Calculated properties

trigonal Sc5InN6 [P-3m1, trigonal], V(N)^{0} defect (site 1 of 3), 48-atom cell, from the pure elements by LAK (remark: doubtful: it includes the strain energy of another functional's geometry) -> ΔEf 4.1 eV
trigonal PtSeS [P3m1, trigonal], O(i)^{0} defect, 36-atom cell, from the pure elements by MACE-MPA-0 (machine-learned potential) (remark: doubtful: it includes the strain energy of another functional's geometry) -> ΔEf 0.2 eV
delta-MoN [P6_3mc, hexagonal], N(i)^{0} defect, 32-atom cell, N-rich by PET-OMat-S (machine-learned potential) -> ΔEf 6.6 eV
monoclinic CuAlSSe [Cm, monoclinic], V(S)^{0} defect, under -2.25% of biaxial strain in the (11-20) plane (on the ordered crystal's own axes), 36-atom cell, from the pure elements by PBE -> ΔEf 2.1 eV
tetragonal ordered Sn0.2Si0.8C [I-4, tetragonal], V(Si)^{0} defect, 30-atom cell, from the pure elements by LDA (remark: doubtful: it includes the strain energy of another functional's geometry) -> ΔEf 8.5 eV
trigonal Ga2Al2N3P [P3m1, trigonal], Li(i)^{0} defect, 32-atom cell, from the pure elements by PBE+D4 (remark: doubtful: it includes the strain energy of another functional's geometry) -> ΔEf 1.6 eV
willemite-II Si3N4, N(i)^{0} defect, 28-atom cell, N-rich by r2SCAN (remark: doubtful: it includes the strain energy of another functional's geometry) -> ΔEf 4.6 eV
AlB2-type ZrB2 [P6/mmm], neutral Zr vacancy, 24-atom cell, B-rich by LDA (remark: doubtful: it includes the strain energy of another functional's geometry) -> ΔEf 3.3 eV